Computed values

compound; system; method; remark; common logarithm of the reaction probability per surface collision from the gas phase at 300 °C, layer blocking not included
BH3* → BH2* + H* on Mo(110) already carrying 5.3 × 10¹⁴ Cl adatoms/cm²; 1.12 nm² cell; harmonic transition-state theory on rev-vdW-DF2; "this method missed its lab check on clean surfaces' barriers; any barrier to entering the layer is left out"; 0.0
elementary step O2* → 2O* on Ru(0001) with an O precoverage of 11.8 × 10¹⁴ atoms/cm²; 1.02 nm² cell; harmonic transition-state theory on rev-vdW-DF2; "this method missed its lab check on clean surfaces' barriers; any barrier to entering the layer is left out"; 0.0